DFT results

crystal & space group & functional & volume [Å3/atom] \\
\hline
RbLuMnSe3 & Cmcm & r²SCAN+rVV10 & 27.6 \\